{"formula": "InGaZnO4 (IGZO)", "sg": "P2/m", "case": "antisite Zn on the In sublattice (ZnIn), Ga and Zn ordered in rows, charge +1, spin 1, on the In site with 6 O at a mean 2.19 Å, about Cs symmetry", "xc": "PBEsol on HSE06 geometries", "spin population summed over all Ga atoms [electrons]": -0.01, "spin population summed over all In atoms [electrons]": -0.01, "spin population summed over all O atoms [electrons]": 1.73, "spin population summed over all Zn atoms [electrons]": 0.30}
{"formula": "GaN (gallium nitride)", "case": "N interstitial (N_i), charge state +1, S = 1, approximately Cs symmetry", "xc": "PBEsol on HSE06 geometries", "spin population summed over all Ga atoms [electrons]": 0.20, "spin population summed over all N atoms [electrons]": 1.80}